HfFe4Al intermetallic [F-43m, no. 216], tungsten on the hafnium site, 1 in every 4 substituted by PBEsol => N(E) within ~0.4 eV of EF 0.855 states/eV per atom, near-EF spin polarization -1.29 %, total spin moment per cell 23.79 μB, largest local spin magnetic moment μ_spin 1.719 μB